Computed values

crystal & symmetry & system & method & remark & result \\
\hline
amorphous WO$_{3}$ slab with a surface OH density of 4.1 per nm², modeling the native oxide on tungsten & - & reaction O-H* + HfCl4 → O-HfCl3* + HCl at a full inhibitor layer of (dimethylamino)trimethylsilane (bound by SiMe3(NMe2) + H* → SiC3H9* + C2H7N; 2.7 per nm²), in-plane cell area 1.46 nm² & ωB97M-V//r²SCAN+rVV10 & not checked against measurements; from a constrained structure, not a true saddle; one patch of a glass that a learned potential made; the true top may be higher & energy of the transition state with respect to the separated reactants 1.12 eV; transition-state energy relative to the adsorbed state 1.60 eV; change in transition-state energy due to the inhibitor (inhibited − uninhibited, most favorable site on each) 1.84 eV \\
adsorbate-free anatase TiO$_{2}$(101) & - & ordered monolayer of the sulfonic acid C12H26O3S (R-SO3H → RSO3* + H*, R = dodecyl, H* on a surface anion), 5.17 × 10¹⁴ molecules/cm², 2 per cell & rev-vdW-DF2 & - & number of gauche defects in the tails 0 per cell; mean count of surface attachment bonds 1 per molecule; average length of the bonds between the molecule's oxygen and surface titanium 1.98 Å \\
bare Mo(110) slab & - & bis(cyclopentadienyl)dihydridomolybdenum adsorbed, in-plane cell area 1.12 nm² & rev-vdW-DF2//r²SCAN+rVV10 & this method missed its lab check on desorption; the adsorbed molecule has a nearly broken bond & ΔE$_{ads}$ for the molecularly adsorbed state (negative = stable) -3.22 eV \\
amorphous In-Ga-Zn oxide (In:Ga:Zn = 2:2:1) & - & O atom (neighbours Ga at 1.91 Å (which has 5 O), Zn at 2.08 Å (4 O), In at 2.16 Å (6 O), In at 2.17 Å (6 O)), defect-free, quenched sample 7 & LAK ΔSCF on r²SCAN geometries & not checked against measurements; a learned potential made the glass & O 1s BE shift vs. mean O BE of the defect-free film -0.09 eV \\
SiIOC(CH$_{3}$)(CHC(CH$_{3}$)(O))/CoSi$_{2}$(111) (Si-terminated) & - & - & optB88-vdW//rev-vdW-DF2 & the same calculation in rev-vdW-DF2 missed its lab check & formation energy w.r.t. CH$_{4}$(g), H$_{2}$O(g), SiH$_{4}$(g), HI(g) and H$_{2}$(g) 2.33 eV \\
the 180° domain wall on (010) in polar orthorhombic (Pca21) Hf0.982Si0.018O2 & - & with the tetragonal pattern reversed and the polar layers in register, which is locally Pbca, one random arrangement of 168 sites & r²SCAN+rVV10 & not checked against measurements & wall energy -37 mJ/m² \\
gas-phase ion-pair formation e⁻ + Bi(OMe)2 → Bi(OMe)⁻ + OCH3⁺ (rearranged) + e⁻ & - & - & CCSD(T)//ωB97X-D3(BJ) & not checked against measurements & thermochemical threshold E$_{th}$(0 K) 8.11 eV \\
gaseous BCl(NEtMe) & - & name: chloro(ethylmethylamido)boron & binary-encounter-Bethe (BEB) theory on Hartree-Fock orbitals with an ωB97M-V threshold & not checked against measurements & ⟨σ$_{ion}$ v⟩ for Maxwellian electrons at kT_e = 2 eV 4.6e-16 m³/s; ⟨σ$_{ion}$ v⟩ for Maxwellian electrons at kT_e = 3 eV 3.1e-15 m³/s; ⟨σ$_{ion}$ v⟩ for Maxwellian electrons at kT_e = 5 eV 1.9e-14 m³/s; ⟨σ$_{ion}$ v⟩ for Maxwellian electrons at kT_e = 10 eV 9.9e-14 m³/s \\
unsupported (001) nanosheet comprising 6 cationic layers of t-ZrO$_{2}$ (P42/nmc) & - & Miller indices referred to a 3.6 × 3.6 × 5.2 Å cell, NH substituted for O, 1 per 26 Å² surface cell on each side & HSE06 on r²SCAN+rVV10 geometries & this method missed its lab check; sensitive to the arrangement of H; the k-mesh can miss a band edge & IP (bulk VBM, average of both sides) 7.87 eV \\
3C-GaP & - & Cu replacing Ga (Cu$_{\mathrm{Ga}}$), Δμ$_{i}$ = 0 for all elements, relative to the elemental phases & rev-vdW-DF2 with HSE06 band edges & not checked against measurements & formation energy with the Fermi level at midgap 1.19 eV; stable charge state q at midgap E$_{F}$ -2 e \\
polar Pca2₁ ZrO$_{2}$ with cation-site Ga and anion-site F fractions of 12.5% and 6.25% respectively & - & fully relaxed, single Zr$_{28}$Ga$_{4}$O$_{60}$F$_{4}$ SQS & DFT-PBEsol & not checked against measurements; uncertain, as one strain is very soft & K$_{VRH}$ 179 GPa; shear modulus (Voigt–Reuss–Hill average) 78 GPa \\
H$_{2}$S adsorbed on the clean β-Mo$_{2}$N(001) surface & - & molecular adsorbate, areal density 0.69 nm⁻² & RPBE & the same calculation in r2SCAN+rVV10 missed its lab check; the surface is metastable, as it has a lower form; at best metastable, as a reacted form is lower in r2SCAN+rVV10; a bond of the surface opens & adsorbate binding energy E$_{b}$ (more negative = stronger binding) -0.45 eV \\
ZrCp(NMe2)3 adsorbed on amorphous InGaZnO4 with 6.9 OH per nm² & - & molecular adsorbate, areal density 0.86 nm⁻² & r²SCAN+rVV10 & not checked against measurements; one small patch, and a learned potential made the glass; the surface is metastable, as it has a lower form; at best metastable, as a reacted form is lower in r2SCAN+rVV10 & adsorbate binding energy E$_{b}$ (more negative = stronger binding) -1.71 eV \\
gas-phase ion-pair formation e⁻ + GaEt2 → GaEt⁺ + C2H5⁻ + e⁻ & - & - & B2GP-PLYP-D3(BJ)//ωB97X-D3(BJ) & not checked against measurements & thermochemical threshold E$_{th}$(0 K) 8.90 eV \\
6-atom Sn cluster on the bare, p(2×2)-reconstructed Si(100) surface with buckled dimers & - & most stable structure located, not reacted with the substrate & r²SCAN+rVV10 & this method missed its lab check; a larger cell may hold a lower, longer shape; the flat form isn't level & binding energy per atom relative to free atoms (positive = bound) 3.77 eV; energy cost of dividing into two surface-bound clusters with 4 and 2 atoms -0.03 eV; energy cost of dividing into two surface-bound clusters with 3 and 3 atoms -0.43 eV \\
gaseous TiCpCl & - & name: chloro(cyclopentadienyl)titanium & ωB97X-D3(BJ) & - & energy of zero-point vibrations 2.318 eV \\
aqueous [TiO(H2P2O7)(H2O)3] & - & distorted octahedral, singlet, ligand bound by 2 phosphoryl O, protonated at phosphoryl O ×2; ligand, in any protonation state: pyrophosphate & ωB97M-V/SMD//B3LYP-D4 with no outer waters & - & Ti partial atomic charge (IAO) 1.40 e; q$_{IAO}$(H$_{2}$P$_{2}$O$_{7}$ ligand) -1.36 e; net charge on the oxo O atom from IAO population analysis -0.61 e; average IAO charge per water ligand 0.19 e; highest IAO charge on any H atom 0.451 e \\
amorphous mixed oxide of indium, gallium and zinc in the atomic proportions 2:1:1 & - & O atom (bonded to 2 In and 1 Ga; 2.96 Å from the defect) at an O vacancy holding one H (charge -1; as H on metal; the missing O was bonded to 4 In; nearest metals In at 1.9 Å, In at 2.4 Å, In at 2.7 Å, In at 2.9 Å and In at 3.5 Å) & DFT (r2SCAN) & such values missed their lab check; a learned potential made the glass; it may ionize in a larger cell; metals trap two of the electrons, and in HSE06 such forms are almost never as stable as charge +1 & ¹⁷O quadrupolar coupling constant C_Q 5.86 MHz; asymmetry parameter of the nuclear quadrupole interaction 0.51 \\
4H-SiC & P63mc & O on C's site next to a vacancy of Si, on the hexagonal site of C and the quasi-cubic site of Si, net spin 2 μB at charge 0 and 1 μB at charge -1 & DFT (r2SCAN) & from an extrapolated curve; such barriers missed their lab check, and real ones can be far lower & classical electron capture barrier at charge 0 from the configuration coordinate diagram 0.52 eV \\
the gas-phase oxidative addition RhCl(PF3)2 + SiH2Cl2 → Rh(SiH2Cl)Cl2(PF3)2 & - & - & ωB97X-D3(BJ) & a species has a lower, rearranged form & molar reaction entropy Δ$_{r}$S at T = 298 K and p = 1 bar -181.6 J/(mol K); zero-point energy correction to the reaction enthalpy 4.3 kJ mol⁻¹ \\
gaseous AlF3(PMe3) & - & name: trifluoro(trimethylphosphine)aluminium & PBE0-D3(BJ)//ωB97X-D3(BJ) & not checked against measurements; the ion is at best metastable; a dipole-bound anion wouldn't show in this basis & AEA to a weakly bound anionic complex of fragments -0.28 eV \\
the gas-phase dissociation MoOBr2 → MoBr2 + O & - & - & B2GP-PLYP-D3(BJ)//ωB97X-D3(BJ) & not checked against measurements & BDE at 0 K 6.89 eV \\
aqueous-phase [Al(C$_{7}$H$_{5}$O$_{2}$)(H$_{2}$O)$_{5}$]2+ & - & octahedral, singlet, ligand bound by 1 carboxyl O; ligand, in any protonation state: benzoate & B3LYP-D4/C-PCM with no outer waters & - & Al–O coordination distance for the bound carboxyl group 1.838 Å; d$_{min}$(Al–OH2) 1.889 Å; longest Al–OH2 bond length 1.939 Å \\
β-Si3N4(0001) with 6.0 OH and 6.0 NH per nm², carrying the product of O-H* + MoOF4 → O-MoOF3* + HF & - & reaction MoOF3* + H2 → MoHOF2* + HF, 1.50 nm² cell, gas at 10 Pa & transition-state theory on HSE06-D3(BJ)//r²SCAN+rVV10 & not checked against measurements; the precursor's own reaction is doubtful; the slab has a lower form & k$_{B}$ T² d ln k/dT for the reaction from the adsorbed state at 250 °C 1.58 eV; base-10 logarithm of the unimolecular rate constant from the adsorbed state in s⁻¹ at 250 °C -4.4; log10 of the reverse rate constant in s⁻¹ at 250 °C 5.4; Arrhenius activation energy for desorption of the gaseous product at 250 °C 0.53 eV; log10 of the rate coefficient for desorption of the gaseous product in s⁻¹ at 250 °C 11.3; log10 of the reactive sticking probability at 250 °C -17.6 \\
CH$_{3}$NH$_{2}$(a) → CH$_{3}$NH(a) + H(a) on the Rh(111) facet & - & - & optB88-vdW//rev-vdW-DF2 & not checked against measurements & reaction energy for separately adsorbed reactants and products 0.17 eV \\
wurtzite AlN & P6$_{3}$mc & Er replacing Al (Er$_{\mathrm{Al}}$), Δμ$_{i}$ = 0 for all elements, relative to the elemental phases & rev-vdW-DF2 with HSE06 band edges & not converged with the cell's size; the guest's 4f shell is frozen; not checked against measurements & formation energy with the Fermi level at midgap 1.50 eV; stable charge state q at midgap E$_{F}$ 0.00 e \\
Ru substituting for Al at the Σ5 (210)[001] symmetric tilt grain boundary in L1_2-Al$_{3}$Sc & - & solute swapped for an Al atom 1.3 Å from the plane of the boundary, one per 1.12 nm² of boundary area & DFT (r2SCAN) & not checked against measurements & ΔE$_{seg}$ from a substitutional site in bulk Al$_{3}$Sc (negative = attractive) -0.21 eV \\
gas-phase reaction YCp2(NEtMe) → YCp2 + NEtMe & - & - & a collision-limit estimate on CCSD(T)//PBE0-D3(BJ) & not checked against measurements; the program warned about an electronic state & upper bound on log10(k∞/s⁻¹) at 200 °C -19.2; upper bound on log10(k∞/s⁻¹) at 300 °C -12.3; upper bound on log10(k∞/s⁻¹) at 400 °C -7.5 \\
gaseous HfCl3(OEt) & - & name: trichloro(ethoxo)hafnium & ωB97X-D3(BJ) & - & Hirshfeld charge on Hf 0.72 e; per-atom Cl Hirshfeld charge -0.20 e; partial charge of the coordinated ethoxy group in the Hirshfeld scheme -0.12 e \\
Ge & Fd-3m & equitriaxial tensile stress state & DFT (r2SCAN) & - & elastic strain energy per atom at an average linear strain of 0.8% 3.0 meV atom⁻¹; elastic strain energy per atom at an average linear strain of 2% 17.2 meV atom⁻¹; elastic strain energy per atom at an average linear strain of 4% 63.7 meV atom⁻¹; elastic strain energy per atom at an average linear strain of 6% 132.9 meV atom⁻¹; elastic strain energy per atom at an average linear strain of 8% 219.8 meV atom⁻¹; elastic strain energy per atom at an average linear strain of 10% 320.2 meV atom⁻¹ \\
wurtzite-structure AlN containing 16.7 at.% zinc and 16.7 at.% hafnium relative to total cations & - & fully relaxed, single Al$_{32}$Zn$_{8}$Hf$_{8}$N$_{48}$ SQS & DFT-PBEsol & not checked against measurements & unit-cell parameter a 3.219 Å; c-axis lattice constant 5.054 Å \\
Ru(0001) (clean surface) & - & adsorbed product of the step Ru(dmbd)(CO)3 → Ru(dmbd)(CO)2* + CO* (dmbd = 2,3-dimethylbutadiene), adsorbate coverage of 0.99 per nm² & r²SCAN on r²SCAN+rVV10 geometries & the product may have lower forms & work function of the adsorbate-covered surface 4.44 eV \\